Task: estimate the DFT (PBEsol) result for ZnRuPtZr in F4̄3m, no. 216.
Answer: elastic stiffness c44 94.39 GPa, Voigt-Reuss-Hill Poisson ratio ν_VRH 0.346, polycrystalline longitudinal sound velocity 4.918 km s⁻¹, isotropic aggregate V_S 2.384 km s⁻¹ and Debye temperature from elastic constants 320.2 K

Task: estimate the optPBE-vdW result for Ti₂MoZrSi₄ in Pm, no. 6.
Answer: average volume per atom 16 Å³/atom

Task: estimate the HSE06 hybrid DFT result for Y₆C₂NO₃ in C2/m, no. 12 (at 2 GPa).
Answer: average volume per atom 15 Å³/atom

Q: What does GAM give for Ga3AlAs2Sb2 in R3m (+1% uniaxial strain along [1-100])?
A: The energy relative to the unstrained structure is 0.513 meV per atom and the uniaxial stress (+ tensile, − compressive) is 0.746 GPa.